DFT results

Calculations on Ga3La3Ru2 (C2/m) with DFT (r2SCAN) yield a bulk modulus B0 of 70 GPa.